According to r2SCAN+rVV10, Ar/h-BN (one atom on a free-standing monolayer with a single N vacancy) (the relaxed defect's two sides differ, and one is called the upper, at the transition state for passing through) has a highest harmonic vibrational frequency of the guest (sheet fixed) of 320 cm⁻¹, a frozen-sheet ν̃_harm of the 2nd highest guest mode of 300 cm⁻¹ and a ν‡ along the reaction coordinate (sheet held fixed) of 159 cm⁻¹.